First-principles data

KNa2GaH6 in Fm-3m by HSE06 (remark: doubtful: the cell and its end members may not have kept one structure) => ΔH_mix relative to K3GaH6 (Fm-3m) and Na3GaH6 (Fm-3m) 113.7 meV/atom